We ran r2SCAN+rVV10 on BiIrO₃ [Fd-3m] and found that its theoretical energy band gap is 0.00 eV.
When CuHfTaTe₅ [P2₁/c] is calculated with r2SCAN+rVV10, the theoretical energy band gap is 0.12 eV.